DFT results

Compound & Symmetry & Method & Conduction-band density-of-states effective mass [m_e] & Effective density of states for electrons at T = 300 K [per cm³] & E$_{CB2}$ − E$_{CB1}$ [eV] & Hole eff. mass [m_e] & Hole density-of-states effective mass [m_e] & Effective valence band density of states (300 K) [per cm³] \\
\hline
tetragonal KPmTe$_{4}$ & P4/nbm & r²SCAN+rVV10 & 2.5 & 1e+20 & 0.20 & 0.39 & 0.79 & 1.8e+19 \\